Calculated properties

hydroxylated hexagonal La2O3(0001) at a coverage of 10.0 OH per nm², reaction O-Ti(NMe2)3* + H2O → O-Ti(NMe2)2(OH)* + HNMe2 (co-reactant's ligand exchange; following O-H* + Ti(NMe2)4 → O-Ti(NMe2)3* + HNMe2; the grafted Ti is bonded to one O and one OH of the surface), in-plane supercell area 1.20 nm² by r²SCAN+rVV10 -> Ti-O bond length of the newly formed bond in the product 1.97 angstrom
SiO2 (amorphous, OH coverage 4.1 nm⁻²), reaction O-H* + O-Ti(C5Me5)(OMe)2* → (O)2Ti(C5Me5)(OMe)* + MeOH (later ligand exchange; following O-H* + Ti(C5Me5)(OMe)3 → O-Ti(C5Me5)(OMe)2* + MeOH; the grafted Ti is bonded to one O of the surface), A_cell = 1.45 nm² by r²SCAN+rVV10 (remark: may be largely strain; one patch of a glass that a learned potential made) -> length of the newly formed Ti–O bond in the product 1.91 angstrom